Simulation summary

Cd₃HgS₂Te₂ (P3m1), uniaxial [0001] strain of +2%
functional: HSE
remark: doubtful: the gap is so narrow that the bands may be crossed or inverted
theoretical Eg^dir: 0.122 eV

Al₅Sb₃As₂ (Cm), biaxially strained by +2.25% in the (001) plane, cell otherwise fixed
functional: r²SCAN
theoretical Eg^dir: 1.536 eV

Mg2CdBN3 (P63/mmc)
functional: r²SCAN
remark: doubtful: the gap is so narrow that the bands may be crossed or inverted
theoretical Eg^dir: 0.071 eV

ZnAlNO (Pca21)
functional: PBEsol+D3
theoretical Eg^dir: 2.263 eV

Ag₂CdSiO₄ (I4̄2m)
functional: DD-r2SCANH
theoretical Eg^dir: 2.695 eV

1:2 ordered perovskite barium calcium tantalate
functional: evGW0@r2SCAN
theoretical Eg^dir: 5.494 eV

cubic double perovskite strontium aluminum niobate, (110) biaxial strain, ε = +0.5%
functional: DD-r2SCANH
theoretical Eg^dir: 5.436 eV

strontium thioaluminate (SrAl₂S₄) (I422), constrained to the BaAl₂S₄ lattice
functional: HSE
theoretical Eg^dir: 4.810 eV

ScAgSSe (R3m)
functional: HSE
theoretical Eg^dir: 2.779 eV

GeSnO₄ (Cc)
functional: GGA-PBEsol
theoretical Eg^dir: 2.650 eV

SrIn₂P₂ (R3̄m), constrained to the CaIn₂P₂ lattice
functional: HSE
theoretical Eg^dir: 1.169 eV

YSc3O8 (Cm), +1.6% biaxial strain in the (010) plane, other dimensions held
functional: HSE
theoretical Eg^dir: 5.402 eV

Ac2SeSBr2 (P-4m2), +1.5% biaxial strain in the (001) plane, other dimensions held
functional: HSE12
theoretical Eg^dir: 4.462 eV

Ta3N5 (Cmcm), +2.25% biaxial strain in the (010) plane
functional: HISS+SOC
theoretical Eg^dir: 2.973 eV

α-cadmium sulphate (Pmn2₁), P = 8 GPa
functional: HSE
theoretical Eg^dir: 6.088 eV

BaSr2Ga4O9 (R32)
functional: HSE
theoretical Eg^dir: 3.990 eV